Compound & System & Method & Remark & Result \\
\hline
a-In–Ga–Zn–O with cation ratio In:Ga:Zn = 5:1:3 & In atom (bonded to 5 O; 3.86 Å from the defect) at an O vacancy holding one H (charge +1; as H on metal; the missing O was bonded to 3 In and 1 Zn; nearest metals Zn at 1.8 Å, In at 2.2 Å, In at 2.3 Å, In at 2.5 Å and In at 3.6 Å) & r2SCAN & not checked against measurements; a learned potential made the glass; without the cell's charged background, about 0.2 eV higher per unit of positive charge; with the core hole its sign may differ & In 1s BE shift (initial state only) vs. mean In BE of the defect-free film 0.07 eV; initial-state ΔBE(In 1s) vs. the same atom without the defect 0.01 eV \\
non-crystalline Al$_{2}$O$_{3}$ with 7.2 surface OH groups per square nanometer & reaction O-H* + SiMe2(tBu)(NMe2) → O-SiMe2(tBu)* + HNMe2 (SiMe2(tBu)(NMe2) = (tert-butyl)(dimethylamino)dimethylsilane), 1.11 nm² slab cell, gas phase at 10 Pa & transition-state theory on ωB97M-V//r2SCAN+rVV10 & r2SCAN+rVV10 missed its lab check on sticking probabilities; one patch of a glass that a learned potential made; the saddle may be that of another motion; the slab has a lower form & Arrhenius activation energy at 250 °C, relative to the adsorbed state 1.26 eV; lg(k/s⁻¹) for the reaction starting from the adsorbed state, 250 °C -1.1; base-10 logarithm of the reverse rate coefficient in s⁻¹ at 250 °C -5.4; log10 of the reaction probability at 250 °C -10.6 \\
reaction Mo((CH3)3CN)2(N(CH3)2)2* → Mo((CH3)3CN)2(CH3NCH2)(N(CH3)2)* + H* on Si-terminated Mo3Si(110) & - & harmonic transition-state theory on optB88-vdW//rev-vdW-DF2 & the same calculation in rev-vdW-DF2 missed its lab check on barriers & log10(k$_{1}$/s⁻¹), forward step, T = 200 °C 5.2; log10(k$_{1}$/s⁻¹), forward step, T = 300 °C 6.6; log10(k$_{1}$/s⁻¹), forward step, T = 400 °C 7.6; lg(k$_{rev}$/s⁻¹) at 300 °C, site-normalised, unit coverages 8.7; log10 of the reactive sticking coefficient at 300 °C 0.0 \\
wurtzite AlN alloyed with Sc at 41.7% of cation sites, where Sc-containing and Sc-free basal cation planes alternate & Al$_{28}$Sc$_{20}$N$_{48}$ cell at its equilibrium lattice parameters & r2SCAN & - & static dielectric constant perpendicular to c at fixed strain 10.13; ε$_{∥}$(0) for E ∥ c at fixed strain 11.86 \\